Computed values

SiCl3OC(CH3)(CHC(CH3)(O)) adsorbed on Sc/Si-terminated ScSi(010) (axes c < a < b) / rev-vdW-DF2 (remark: a lower, chelated state may have been missed) / maximum Si-Cl bond length within the adsorbate 2.10 Å